With SevenNet-0 (machine-learned potential), we obtain for NiGa2Se4 [I-42m] (-0.5% biaxial strain in the (001) plane) a strain energy per atom of 0.196 meV per atom and a ⟨σ∥⟩ (tension positive) of -0.264 GPa.
With Stillinger-Weber (force field), we obtain for rhombohedral ordered Hg0.5Zn0.5Se0.5Te0.5 [R3m, No. 160] a wavenumber of the lowest-lying optical phonon at the Brillouin zone centre (negative if imaginary) of 56.52 1/cm.
With AM05, we obtain for orthorhombic ordered InP0.75As0.25 [Amm2, No. 38] a formation energy from the elements of -0.2 eV per atom.
With MACE-MPA-0 (machine-learned potential), we obtain for rhombohedral InGaSe3 [R3c, No. 161] a cell volume per atom of 25 Å3/atom.